{"formula": "θ-Al2O3", "case": "Hf replacing Al next to H at an interstitial site (Hf_Al–H_i), defect charge -1, Cs point symmetry", "xc": "HSE06 at r2SCAN's lattice", "average H–Al bond length (2 bonds of the defect H, 100-site supercell, single k-point) [Å]": 1.760}